NaSnP (P63mc), neutral Na vacancy, 24-atom cell, from the pure elements / LAK (remark: doubtful: it includes the strain energy of another functional's geometry) / defect formation energy 1.61 eV
AlGaInSb3 (Imm2), neutral vacancy on the aluminum sublattice, under +2% of biaxial strain in the (100) plane ({100} on the underlying tetragonal axes), 30-atom cell, from the pure elements / SevenNet-0 (machine-learned potential) / defect formation energy 1.24 eV
rock-salt tantalum monocarbide (Fm-3m), neutral vacancy on the carbon sublattice, 32-atom cell, Ta-rich / GGA-PBE (remark: doubtful: it includes the strain energy of another functional's geometry) / defect formation energy -0.76 eV
Ta2NbN3 (R32), neutral N vacancy, 24-atom cell, from the pure elements / r²SCAN / defect formation energy 5.08 eV
CuNiPt (F-43m), neutral vacancy on the platinum sublattice, 24-atom cell, from the pure elements / MACE-MPA-0 (machine-learned potential) / defect formation energy -0.15 eV
GeSi (R3m), neutral vacancy on the germanium sublattice (next to 1 Ge and 3 Si), 32-atom cell, Ge-rich / SevenNet-0 (machine-learned potential) / defect formation energy 2.15 eV
cotunnite-type CaH2 (Pnma), neutral F interstitial, 24-atom cell, Ca-rich / r²SCAN / defect formation energy -3.39 eV
NiRuSi2 (P21), neutral antisite silicon on the nickel sublattice, 32-atom cell, from the pure elements / LDA / defect formation energy 2.92 eV
Ge5Pb2Si5 (P3m1), neutral hydrogen at an interstitial site, 36-atom cell, from the pure elements / PET-OMat-S (machine-learned potential) / defect formation energy 0.70 eV
GaAlP2 (P-4m2), neutral P vacancy, 32-atom cell, from the pure elements / GGA-PBEsol / defect formation energy 3.78 eV
Al4LiNa3O8 (C2), neutral vacancy on the aluminum sublattice (site 1 of 3), 32-atom cell, from the pure elements / rSCAN (remark: doubtful: it includes the strain energy of another functional's geometry) / defect formation energy 13.10 eV
ThGeSe (I4/mmm), neutral Th vacancy, 30-atom cell, from the pure elements / LAK (remark: doubtful: it includes the strain energy of another functional's geometry) / defect formation energy 4.95 eV
Hf2GeSiO8 (C2), neutral O vacancy (next to 1 Ge), 24-atom cell, from the pure elements / MACE-MPA-0 (machine-learned potential) / defect formation energy 4.18 eV
HfZrTi2Si8 (Amm2), neutral Si vacancy (site 6 of 6), 36-atom cell, from the pure elements / r²SCAN / defect formation energy 1.40 eV
Mg5O6Zn (C2/m), neutral vacancy on the magnesium sublattice (site 2 of 3), 36-atom cell, from the pure elements / SevenNet-0+D3(BJ) (machine-learned potential) / defect formation energy 7.65 eV
BaTe6Zr (Amm2), neutral interstitial zirconium, 32-atom cell, from the pure elements / SevenNet-0 (machine-learned potential) (remark: doubtful: it includes the strain energy of another functional's geometry) / defect formation energy 0.09 eV
HfZrTi2N4 (I-4m2), neutral Ti vacancy (site 2 of 2), 32-atom cell, from the pure elements / GGA-PBEsol / defect formation energy 3.07 eV
Nb5Se4 (I4/m), neutral Nb interstitial, 27-atom cell, Nb-rich / PET-OMat-S (machine-learned potential) / defect formation energy 2.64 eV
MoReS2Te2 (Imm2), neutral interstitial tellurium, 24-atom cell, from the pure elements / GGA-PBEsol / defect formation energy 3.59 eV
BiSbTe3, neutral Te-on-Bi antisite in a sheet, 20-atom cell, from the pure elements / r²SCAN (remark: doubtful: it includes the strain energy of another functional's geometry) / defect formation energy 1.39 eV
Li2NbO6Ta (R3), neutral interstitial oxygen, 40-atom cell, from the pure elements / MACE-MPA-0 (machine-learned potential) / defect formation energy 1.73 eV
Al3AuHf2 (R-3m), neutral vacancy on the aluminum sublattice, 24-atom cell, from the pure elements / GGA-PBE (remark: doubtful: it includes the strain energy of another functional's geometry) / defect formation energy 2.13 eV
spinel nickel germanate, neutral vacancy on the nickel sublattice, 28-atom cell, from the pure elements / WC (remark: doubtful: it includes the strain energy of another functional's geometry) / defect formation energy 1.84 eV
Hf2N2O (I4/mmm), neutral N interstitial, 25-atom cell, from the pure elements / GGA-PBEsol / defect formation energy 2.68 eV
Si2GeSn (R3m), neutral Si interstitial, 52-atom cell, from the pure elements / PET-OMat-S (machine-learned potential) / defect formation energy 2.50 eV
ThSbSe (P4/nmm), neutral Se vacancy, 24-atom cell, from the pure elements / GGA-PBEsol / defect formation energy 4.27 eV
Ga3InSb4 (Amm2), neutral interstitial gallium, 32-atom cell, from the pure elements / r²SCAN+D3(BJ)-ATM (remark: doubtful) / defect formation energy 1.83 eV
MoN4TaW2 (P3m1), neutral antisite molybdenum on the tungsten sublattice (site 1 of 2), 32-atom cell, from the pure elements / r²SCAN+SOC (remark: doubtful: it includes the strain energy of another functional's geometry) / defect formation energy -0.31 eV
HfSe10Zr4 (R-3m), neutral vacancy on the selenium sublattice (site 2 of 5), 45-atom cell, from the pure elements / PET-MAD-S 1.6 (machine-learned potential) / defect formation energy 0.31 eV
SnC (tin carbide) (P63mc), neutral vacancy on the carbon sublattice (site 2 of 3), 36-atom cell, Sn-rich / PBE+D3(BJ) (remark: doubtful: it includes the strain energy of another functional's geometry) / defect formation energy 2.29 eV
HfTiO4 (hafnium titanate) (C2/m), neutral antisite hafnium on the titanium sublattice, 36-atom cell, from the pure elements / PET-OMat-S (machine-learned potential) / defect formation energy -1.42 eV
SSe3W2 (P3m1), neutral antisite selenium on the tungsten sublattice (next to 6 Se), 24-atom cell, from the pure elements / PET-OMat-S+D3(BJ) (machine-learned potential) / defect formation energy 4.38 eV